Simulation summary

Crystal & Space group & System & Functional & Remark & Result \\
\hline
monoclinic InGaZnO$_{4}$ & P2/m & $\mathrm{In_{i}}$, Ga and Zn ordered in rows, charge +3, on the In site with 6 O at 2.17 to 2.23 Å, atom: O with 2 Ga at 1.90 to 1.91 Å, 1 In at 2.05 Å and 1 Zn at 2.45 Å, 2.0 Å from the defect & PBEsol ΔSCF on r2SCAN geometries & such values missed their lab check & O 1s core-level shift relative to the same site in the perfect crystal 1.06 eV; ΔE$_{B}$(O 1s) relative to the perfect-crystal O site average 1.32 eV \\
gas-phase reaction ZnMe(NHtBu) → ZnMe + NHtBu & - & - & a collision-limit estimate on PBE0-D3(BJ) & not checked against measurements & log10 of an upper bound on the high-pressure rate constant in s⁻¹ at 200 °C -16.1; log10 of an upper bound on the high-pressure rate constant in s⁻¹ at 300 °C -10.0; log10 of an upper bound on the high-pressure rate constant in s⁻¹ at 400 °C -5.8 \\
one Ru atom on free-standing graphene with a divacancy whose 4 rim atoms each carry one H & - & - & RPBE on r2SCAN+rVV10 geometries & the same calculation in r2SCAN+rVV10 missed its lab check & transition-state energy for penetration relative to the free atom -1.60 eV; energy at the top of the pass-through path measured from the adatom state on the pristine monolayer -0.68 eV \\
bare TiN(100) surface & - & reaction [CH3O]* + Ru(EtCp)2 → EtCp* + [CH3O]Ru(EtCp) (Ru(EtCp)2 = bis(ethylcyclopentadienyl)ruthenium) at a full inhibitor layer of trimethoxy(propyl)silane (bound by Si(nPr)(OMe)3 → SiC5H13O2* + CH3O*; 1.7 per nm²), less one molecule per cell,, A = 1.78 nm² per cell & optB88-vdW//r2SCAN+rVV10 & not checked against measurements & reaction energy from the separated reactants to the separated products 2.18 eV \\